DFT results

At the r2SCAN+U level, Cs3MnO4 [P21/m] shows a volume of 23.8 Å³ per atom. At the r2SCAN level, Ti2InB [P63/mmc] shows a calculated band gap of 0.00 eV.